Simulation summary

indium monotelluride in P-3m1 was studied in r2SCAN with spin-orbit coupling, where its r2SCAN spin splitting at the valence band maximum equals 0.000 meV, its Rashba parameter at the VBM (r2SCAN) equals 0.00 eV Å, its r2SCAN spin splitting at the conduction band minimum equals 0.000 meV, its Rashba parameter at the conduction band minimum (r2SCAN) equals 0.00 eV Å and its valley splitting at the valence band maximum (r2SCAN) equals 0.000 meV.
cesium silver bismuth chloride double perovskite was studied in r2SCAN with spin-orbit coupling, where its r2SCAN spin splitting at the valence band maximum equals 0.000 meV, its Rashba parameter at the VBM (r2SCAN) equals 0.00 eV Å, its r2SCAN spin splitting at the conduction band minimum equals 0.000 meV, its Rashba parameter at the conduction band minimum (r2SCAN) equals 0.00 eV Å and its valley splitting at the valence band maximum (r2SCAN) equals 0.000 meV.
BaPbZr2O6 in R3 was studied in r2SCAN with spin-orbit coupling, where its r2SCAN spin splitting at the valence band maximum equals 4 meV, its r2SCAN split-off energy at the conduction band minimum equals 0.074 eV, its r2SCAN spin splitting at the conduction band minimum equals 7 meV, its Rashba parameter at the conduction band minimum (r2SCAN) equals 0.17 eV Å and its uniaxial spin fraction at the CB edge (r2SCAN) equals 50 %.
Within r2SCAN with spin-orbit coupling, K3TlF4 in I4/mmm is found to have a r2SCAN spin splitting at the valence band maximum of 0.000 meV, a Rashba parameter at the VBM (r2SCAN) of 0.00 eV Å, a r2SCAN spin splitting at the conduction band minimum of 0.000 meV, a Rashba parameter at the conduction band minimum (r2SCAN) of 0.00 eV Å and a valley splitting at the valence band maximum (r2SCAN) of 0.000 meV.
Within r2SCAN with spin-orbit coupling, Hg2Sb2HBr in R3m is found to have a r2SCAN spin splitting at the valence band maximum of 117 meV, a r2SCAN spin splitting at the conduction band minimum of 86 meV and a valley splitting at the valence band maximum (r2SCAN) of 117 meV.
Within r2SCAN with spin-orbit coupling, RbCdSb in P63/mmc is found to have a r2SCAN spin splitting at the valence band maximum of 0.000 meV, a Rashba parameter at the VBM (r2SCAN) of 0.00 eV Å, a r2SCAN spin splitting at the conduction band minimum of 0.000 meV, a Rashba parameter at the conduction band minimum (r2SCAN) of 0.00 eV Å and a valley splitting at the valence band maximum (r2SCAN) of 0.000 meV.
CsTlTe in P63mc was studied in r2SCAN with spin-orbit coupling, where its r2SCAN spin splitting at the valence band maximum equals 276 meV, its r2SCAN spin splitting at the conduction band minimum equals 0.000 meV, its Rashba parameter at the conduction band minimum (r2SCAN) equals 0.07 eV Å, its uniaxial spin fraction at the CB edge (r2SCAN) equals 50 % and its valley splitting at the valence band maximum (r2SCAN) equals 276 meV.
NaSr2SbS4 in Cm was studied in r2SCAN with spin-orbit coupling, where its r2SCAN spin splitting at the valence band maximum equals 19 meV, its Rashba parameter at the VBM (r2SCAN) equals 0.37 eV Å, its uniaxial share of the spin texture around the valence band maximum, calculated with r2SCAN equals 64 %, its r2SCAN spin splitting at the conduction band minimum equals 25 meV and its Rashba parameter at the conduction band minimum (r2SCAN) equals 0.65 eV Å.
TlGe2I5 in I4/mcm was studied in r2SCAN with spin-orbit coupling, where its r2SCAN spin splitting at the valence band maximum equals 0.000 meV, its Rashba parameter at the VBM (r2SCAN) equals 0.00 eV Å, its r2SCAN spin splitting at the conduction band minimum equals 0.000 meV, its Rashba parameter at the conduction band minimum (r2SCAN) equals 0.00 eV Å and its valley splitting at the valence band maximum (r2SCAN) equals 0.000 meV.
Mg3BiSb in P3m1 was studied in r2SCAN with spin-orbit coupling, where its r2SCAN spin splitting at the valence band maximum equals 33 meV, its Rashba parameter at the VBM (r2SCAN) equals 0.81 eV Å, its uniaxial share of the spin texture around the valence band maximum, calculated with r2SCAN equals 50 %, its overall weight of one spin axis in the VB-edge spin texture with the r2SCAN meta-GGA equals 50 % and its r2SCAN spin splitting at the conduction band minimum equals 3 meV.
indium selenide chloride in Cm was studied in r2SCAN with spin-orbit coupling, where its r2SCAN spin splitting at the valence band maximum equals 37 meV, its r2SCAN spin splitting at the conduction band minimum equals 0.000 meV, its Rashba parameter at the conduction band minimum (r2SCAN) equals 0.06 eV Å, its uniaxial spin fraction at the CB edge (r2SCAN) equals 96 % and its overall single-axis fraction of the CBM spin texture (r2SCAN) equals 83 %.
Ba2YPaO6 in Fm-3m was studied in r2SCAN with spin-orbit coupling, where its r2SCAN spin splitting at the valence band maximum equals 0.000 meV, its Rashba parameter at the VBM (r2SCAN) equals 0.00 eV Å, its r2SCAN spin splitting at the conduction band minimum equals 0.000 meV, its Rashba parameter at the conduction band minimum (r2SCAN) equals 0.00 eV Å and its valley splitting at the valence band maximum (r2SCAN) equals 0.000 meV.
Li2Hg2S3 in I-4m2 was studied in r2SCAN with spin-orbit coupling, where its r2SCAN spin splitting at the valence band maximum equals 6 meV, its Rashba parameter at the VBM (r2SCAN) equals 0.26 eV Å, its r2SCAN spin splitting at the conduction band minimum equals 1 meV, its Rashba parameter at the conduction band minimum (r2SCAN) equals 0.14 eV Å and its uniaxial spin fraction at the CB edge (r2SCAN) equals 50 %.
Within r2SCAN with spin-orbit coupling, KBa4Nb3S12 in P-1 is found to have a r2SCAN spin splitting at the valence band maximum of 0.000 meV, a Rashba parameter at the VBM (r2SCAN) of 0.00 eV Å, a r2SCAN spin splitting at the conduction band minimum of 0.000 meV, a Rashba parameter at the conduction band minimum (r2SCAN) of 0.00 eV Å and a valley splitting at the valence band maximum (r2SCAN) of 0.000 meV.
cuprous mercuric iodide in P-4m2 was studied in r2SCAN with spin-orbit coupling, where its r2SCAN spin splitting at the valence band maximum equals 0.000 meV, its Rashba parameter at the VBM (r2SCAN) equals 0.02 eV Å, its r2SCAN spin splitting at the conduction band minimum equals 12 meV, its Rashba parameter at the conduction band minimum (r2SCAN) equals 0.39 eV Å and its uniaxial spin fraction at the CB edge (r2SCAN) equals 50 %.
Within r2SCAN with spin-orbit coupling, Pb3SnSe3I2 in P3m1 is found to have a r2SCAN spin splitting at the valence band maximum of 33 meV, a Rashba parameter at the VBM (r2SCAN) of 1.15 eV Å, a uniaxial share of the spin texture around the valence band maximum, calculated with r2SCAN of 50 %, an overall weight of one spin axis in the VB-edge spin texture with the r2SCAN meta-GGA of 50 % and a r2SCAN spin splitting at the conduction band minimum of 24 meV.
Within r2SCAN with spin-orbit coupling, Cs2Pb2Si4O11 in C2 is found to have a r2SCAN spin splitting at the valence band maximum of 6 meV, a Rashba parameter at the VBM (r2SCAN) of 0.07 eV Å, a uniaxial share of the spin texture around the valence band maximum, calculated with r2SCAN of 69 %, an overall weight of one spin axis in the VB-edge spin texture with the r2SCAN meta-GGA of 69 % and a r2SCAN spin splitting at the conduction band minimum of 0.000 meV.
NaLaSnI3Br3 in P3 was studied in r2SCAN with spin-orbit coupling, where its r2SCAN spin splitting at the valence band maximum equals 7 meV, its Rashba parameter at the VBM (r2SCAN) equals 0.19 eV Å, its uniaxial share of the spin texture around the valence band maximum, calculated with r2SCAN equals 50 %, its r2SCAN spin splitting at the conduction band minimum equals 292 meV and its valley splitting at the valence band maximum (r2SCAN) equals 0.000 meV.
LiBeAs in P4/nmm was studied in r2SCAN with spin-orbit coupling, where its r2SCAN spin splitting at the valence band maximum equals 0.000 meV, its Rashba parameter at the VBM (r2SCAN) equals 0.00 eV Å, its r2SCAN spin splitting at the conduction band minimum equals 0.000 meV, its Rashba parameter at the conduction band minimum (r2SCAN) equals 0.00 eV Å and its valley splitting at the valence band maximum (r2SCAN) equals 0.000 meV.
Rb3HfAsS2 in Cm was studied in r2SCAN with spin-orbit coupling, where its r2SCAN spin splitting at the valence band maximum equals 66 meV, its Rashba parameter at the VBM (r2SCAN) equals 0.88 eV Å, its uniaxial share of the spin texture around the valence band maximum, calculated with r2SCAN equals 100 %, its r2SCAN spin splitting at the conduction band minimum equals 1 meV and its Rashba parameter at the conduction band minimum (r2SCAN) equals 0.06 eV Å.
PbSnI4 in Pmm2 was studied in r2SCAN with spin-orbit coupling, where its r2SCAN spin splitting at the valence band maximum equals 69 meV, its r2SCAN spin splitting at the conduction band minimum equals 1 meV, its Rashba parameter at the conduction band minimum (r2SCAN) equals 0.14 eV Å, its uniaxial spin fraction at the CB edge (r2SCAN) equals 79 % and its overall single-axis fraction of the CBM spin texture (r2SCAN) equals 79 %.
Within r2SCAN with spin-orbit coupling, PbLa3BiO4(SO4)S2 in Cc is found to have a r2SCAN spin splitting at the valence band maximum of 35 meV, a r2SCAN spin splitting at the conduction band minimum of 473 meV, a linear spin-splitting coefficient at the conduction band minimum (r2SCAN) of 3.79 eV Å, a Rashba contribution to the spin texture at the conduction band edge (r2SCAN) of 50 % and a uniaxial spin fraction at the CB edge (r2SCAN) of 95 %.
Within r2SCAN with spin-orbit coupling, PbGa2O4 in Ama2 is found to have a r2SCAN spin splitting at the valence band maximum of 11 meV, a Rashba parameter at the VBM (r2SCAN) of 0.11 eV Å, a uniaxial share of the spin texture around the valence band maximum, calculated with r2SCAN of 63 %, an overall weight of one spin axis in the VB-edge spin texture with the r2SCAN meta-GGA of 63 % and a r2SCAN spin splitting at the conduction band minimum of 244 meV.
Sb2O2ICl in P-1 was studied in r2SCAN with spin-orbit coupling, where its r2SCAN spin splitting at the valence band maximum equals 0.000 meV, its Rashba parameter at the VBM (r2SCAN) equals 0.00 eV Å, its r2SCAN spin splitting at the conduction band minimum equals 0.000 meV, its Rashba parameter at the conduction band minimum (r2SCAN) equals 0.00 eV Å and its valley splitting at the valence band maximum (r2SCAN) equals 0.000 meV.